Calculated properties

| Crystal | Space group | System | Method | Remark | Result |
|---|---|---|---|---|---|
| bare cubic TaN(100), distorted | - | O atom (bonded to C; one of 2 alike) of intact adsorbed W(CO)6, coverage 0.65 per nm² | r2SCAN+rVV10 | the thin slab distorts; the surface is metastable, as it has a lower form; a lower magnetic state wasn't used | internuclear distance of the oxygen-carbon bond 1.15 Å; height above the topmost non-hydrogen atom of the adsorbate-free surface 4.6 Å |
| amorphous In-Ga-Zn oxide (In:Ga:Zn = 1:1:4) | - | O atom (bonded to 2 Ga and 2 Zn; 3.58 Å from the defect) at interstitial H (charge +1; as a hydroxyl; nearest metals Zn at 2.4 Å, Ga at 2.4 Å, Zn at 2.6 Å, In at 2.7 Å and Ga at 2.8 Å) | DFT-r2SCAN | such values missed their lab check; a learned potential made the glass; includes a lasting rearrangement of the glass | ¹⁷O quadrupole coupling C_Q (eQV_zz/h) 1.85 MHz; asymmetry parameter of the nuclear quadrupole interaction 0.70 |
| an adlayer of CH3 on Al-terminated D023-ZrAl3(110) | - | 1.47 nm² cell | rev-vdW-DF2 | not checked against measurements; the surface itself rearranges | adsorption energy per adsorbate averaged over the adlayer, 6.8 per square nanometre, negative if bound -2.05 eV; adsorption energy per adsorbate averaged over the adlayer, 10.2 per square nanometre, negative if bound -1.87 eV |
| 4H-SiC | P63mc | Ga on Si's site next to S on C's site, 4H polytype, charge 0, spin 1/2, on the hexagonal site of C and the hexagonal site of Si, about C1 symmetry, nucleus: C with 4 Si at 1.84 to 1.89 Å, 1.84 Å from the atom with the most spin | PBEsol on HSE06 geometries | may not be the lowest state of this charge; the cell is far too small for this state; sensitive to the k-mesh; rough, as it's sensitive to the k-mesh | isotropic ¹³C hyperfine coupling constant 40.2 MHz; ¹³C anisotropic hyperfine parameter b (A∥ = a + 2b) -0.29 MHz |
| amorphous oxide with a metal composition of In:Ga:Zn = 2:1:3 | - | O atom (bonded to 3 Zn; to 1 In and 3 Zn without the defect; 2.66 Å from the defect) at an O vacancy holding two H (charge 0; as two H on metals; the missing O was bonded to 3 In and 1 Zn; nearest metals In at 2.0 Å, Zn at 2.3 Å, In at 2.5 Å, In at 2.5 Å and Zn at 2.6 Å) | DFT-r2SCAN | such values missed their lab check; a learned potential made the glass | ¹⁷O quadrupole coupling C_Q (eQV_zz/h) 3.92 MHz; asymmetry parameter of the nuclear quadrupole interaction 0.64 |
| unsupported w-ZnO(0001) film (P6_3mc, 6 cation layers) | - | 2×2 cell, with 4 × (Cl⁻ added on the positive face and H⁺ added on the negative face) per 36 Å² cell | r2SCAN on r2SCAN+rVV10 geometries | not checked against measurements; includes the effect of the field from its faces' net charge; the bare film is only metastable | ΔE per surface charge pair added by HCl uptake, vs. the bare slab (negative if favorable) -1.503 eV |
| ordered Hf0.5Zr0.5O2 | Pc | lanthanum–vacancy complex (La_Zr–V_O), on the O site with 1 Hf + 2 Zr neighbours at a mean 2.11 Å, net spin 1 μB at charge -2 and 0 μB at charge -3 | DFT-HSE06 | one charge is never the lowest (negative U); the host also self-traps holes; such energies were too low in their lab check | vertical photoluminescence energy for hole capture at charge -3 4.37 eV |
| OH-terminated α-cristobalite SiO2(101) with 4.9 single Si-OH groups per nm² | - | band of the O-H stretch of hydrogen-bonded OH bonded to Hf (one mode per cell) at the reacting site after the step O-Hf(C5H5)2Cl* + H2O → O-Hf(C5H5)2(OH)* + HCl (earlier: HfCp2Cl2 binds at O-H and loses Cl as HCl), 1.6 nm² cell | r2SCAN+rVV10 | such values missed their lab check in r2SCAN+rVV10; the product may have lower forms; rough for a hydrogen-bonded group | Morse-corrected vibrational frequency 3508 cm-1 |
| zircon-type HfSiO4 | - | phosphorus–titanium complex (P_Si–Ti_Hf), charge -2, spin 1/2, about C1 symmetry, nucleus: Ti with 7 O at 2.05 to 2.55 Å, part of the defect and with the most spin | DFT-HSE06 | transition-metal guests' couplings missed their lab check; much of the isotropic part may be the PAW potential's error; the orbital term is left out, and may be large | ⁴⁷Ti isotropic hyperfine coupling constant 48.4 MHz |
| clean Rh(111) | - | reaction Et* → CH2=CH2* + H* (ligand's decomposition on a metal; following C2H6 → Et* + H), 0.99 nm² cell | r2SCAN+rVV10 | not checked against measurements; r2SCAN+rVV10's magnetism here may be an artefact | reaction energy -0.29 eV; reaction energy to the product, at the best site found -0.43 eV |
| a-HfO2 on a-In3GaZn2O8 | - | O vacancy (charge +2; 0.5 Å into the amorphous In3GaZn2O8 from the interface; nearest its centre are Zn at 2.1 Å, Hf at 2.2 Å and Ga at 2.4 Å) in a stack | PBEsol on HSE06 geometries | atoms' shifts narrowly missed their lab check; one small model of the interface; includes a wider rearrangement of the stack | defect-induced initial-state Zn 2p core-level shift for one atom 2.1 Å from the defect center 1.48 eV; defect-induced initial-state Hf 4f core-level shift for one atom 2.2 Å from the defect center 0.50 eV; defect-induced initial-state Ga 2p core-level shift for one atom 2.4 Å from the defect center 0.51 eV; defect-induced initial-state O 1s binding-energy shift averaged over 2 atoms 2.6 Å from the defect center 0.54 eV; defect-induced initial-state O 1s binding-energy shift for one atom 2.8 Å from the defect center (3rd highest value among 3 site types at that distance) -0.25 eV; defect-induced chemical shift of the oxygen 1s binding energy (initial state, one atom, 2nd highest value among 3 environments at 2.8 Å from the defect centre) 0.29 eV |
| CH3CH(CH3)NCHCH3(ads) → CH3CH(CH3)NCCH3(ads) + H(ads) on Al-terminated NiAl(100) | - | - | harmonic transition-state theory on rev-vdW-DF2 | this method missed its lab check on barriers | log10 of the forward rate constant in s⁻¹ at 200 °C 9.4; log10 of the forward rate constant in s⁻¹ at 300 °C 10.1; log10 of the forward rate constant in s⁻¹ at 400 °C 10.6; common logarithm of the rate constant of the back reaction in s⁻¹ per site, at 300 °C and unit coverages 7.5; base-10 logarithm of the reactive sticking coefficient at 300 °C 0.0 |
| Nb at an W site in a-W50Si20N30 | - | mean over sites | DFT-r2SCAN | a learned potential made the glass | QB(Nb) 1.42 e; Bader region volume of the Nb atom 12.8 Å3; Nb magnetic moment 0 Bohr magnetons; shortest Nb–X distance (X = any atom) 2.05 Å |
| a-Ga2O3 | - | O atom (bonded to 3 Ga; 2.86 Å from the defect) at an O vacancy (charge 0; the missing O was bonded to 2 Ga; nearest metals Ga at 1.4 Å, Ga at 1.6 Å, Ga at 2.7 Å, Ga at 3.6 Å and Ga at 3.6 Å) | HSE06 on r2SCAN geometries | such values missed their lab check; a learned potential made the glass | ¹⁷O quadrupole coupling C_Q (eQV_zz/h) 6.70 MHz |
| the gas-phase protolysis HfCl4 + CH3SH → Hf(CH3S)Cl3 + HCl | - | - | transition-state theory with Eckart tunneling on ωB97M-V//ωB97X-D3(BJ) | this method missed its lab check on rates | common logarithm of the limiting high-pressure reaction probability per collision at 100 °C -13.4; common logarithm of the limiting high-pressure reaction probability per collision at 200 °C -11.6; common logarithm of the limiting high-pressure reaction probability per collision at 300 °C -10.3; common logarithm of the limiting high-pressure reaction probability per collision at 400 °C -9.4 |
| non-crystalline In-Ga oxide of metal composition In:Ga = 1:2 | - | In atom (bonded to 5 O; to 6 O without the defect; 2.58 Å from the defect) at an O vacancy (charge 0; the missing O was bonded to 2 In and 2 Ga; nearest metals In at 1.8 Å, Ga at 2.1 Å, Ga at 2.1 Å, In at 2.6 Å and Ga at 3.3 Å) | HSE06 on r2SCAN geometries | such values missed their lab check, which had only other elements; a learned potential made the glass | ¹¹⁵In C_Q 345 MHz |
| Ti_Al substitutional defect at the coincidence-site interface of NiAl(110) and Ta-terminated WC-structured TaN(0001) | - | one solute atom per 1.51 nm², matched at 13:20 surface cells, rotated by 16.1°, TaN strained by 1.5% and -0.6% | DFT-r2SCAN | not checked against measurements; an idealized interface, with no sites tried inside the TaN | E_seg at the most stable segregation site, relative to a substitutional site in bulk NiAl (negative if bound) -0.16 eV |
| reaction Al(CH3)3I* + Cu* → Al(CH3)2I* + Cu(CH3)* on Cu(111) | - | - | r2SCAN+rVV10//rev-vdW-DF2 | the same calculation in rev-vdW-DF2 missed its lab check; an adsorbate has partly split; the path may rise further; only an estimate, as no saddle converged | activation energy relative to the separately adsorbed reactants 0.27 eV |
| S diffusion away from the bulk at the Al-terminated Al3Ta(110) surface | - | 1.4 S atoms/nm², from its most stable site 2.15 to 5 Å deep to that on the surface | r2SCAN+rVV10 on rescaled rev-vdW-DF2 geometries | not checked against measurements; metastable, as a structure with a displaced host atom lies over 1 eV lower; the saddle leads to a state with a displaced host atom; not the effective barrier, as the route passes a lower minimum that would trap the atom | energy of the saddle point relative to the starting site, without zero-point energy 0.83 eV |
| an extra P atom in amorphous Ni50Zr50 | - | relaxed from the largest voids, mean over sites | PBEsol on r2SCAN geometries | not checked against measurements; a learned potential made the glass | insertion energy relative to bulk P -2.40 eV; solution energy at the saddle point of the lowest-barrier hop, relative to bulk P -1.50 eV |
| InP | F-43m | ordered Al-for-In substitution (1 per 8 In sites), neutral In7AlP8 cell of symmetry F-43m, in shear on (111) along [11-2], other stresses relaxed | DFT-PBEsol | - | Cauchy shear stress at 1.4% shear strain 0.36 GPa; Cauchy shear stress at 3.5% shear strain 0.87 GPa; Cauchy shear stress at 7% shear strain 1.63 GPa; Cauchy shear stress at 10.5% shear strain 2.28 GPa; Cauchy shear stress at 14% shear strain 2.82 GPa; Cauchy shear stress at 17.5% shear strain 3.26 GPa |
| Cl-terminated Si(100)-(2×1) (one Cl per dimer atom) | - | etch step (*Si)2(*SiCl)SiCl + HCl(g) → (*Si)(*SiCl)SiCl2 + *SiH (HCl breaking the Si-Si back bond; doped with As; As in place of a subsurface Si, two bonds from the site), 1.18 nm² cell | transition-state theory on RPBE//r2SCAN+rVV10 | r2SCAN+rVV10 missed its lab check on barriers; a lower path may exist; a state is metallic, and so sensitive to the k-mesh; for very heavy doping, and the dopant's effect is uncertain by about 0.1 eV; other bonds change too | log10 of the reaction rate per free site in s⁻¹ from the gas phase at 1 Torr and 25 °C -34.7; log10 of the reaction rate per free site in s⁻¹ from the gas phase at 1 Torr and 250 °C -18.6; log10 of the reaction rate per free site in s⁻¹ from the gas phase at 1 Torr and 600 °C -9.9 |
| bare monoclinic HfO2(001) | - | surface Hf atom (bonded to 4 O, and to 2 F of the adsorbate; 0.9 Å below the adsorbate-free surface's top heavy atom) beside reacted NF3 (split into N (on O) and 3 × F (on Hf)), coverage 0.95 per nm² | r2SCAN ΔSCF on r2SCAN+rVV10 geometries | its lab check passed, but had no case like this; the surface is metastable, as it has a lower form; other products may be lower; less sure for a transition metal in a compound | Hf 4f7/2 binding energy shift relative to the substrate peak 0.30 eV; initial-state contribution to the Hf 4f7/2 core-level shift relative to the substrate peak -0.01 eV; Hf 4f7/2 core-level shift from the substrate line (final-state part only) 0.31 eV |
| single Ti adatom on the Ru(10-10) surface | - | - | transition-state theory on r2SCAN+rVV10 with PBEsol's prefactor | this method missed its lab check on barriers; the slab's magnetism may be an artefact; only a scale, as the barrier is under 3 kT | jump rate per path along the easiest diffusion direction at 250 °C 2.6e+11 s⁻¹; jump rate per path along the easiest diffusion direction at 400 °C 4.7e+11 s⁻¹ |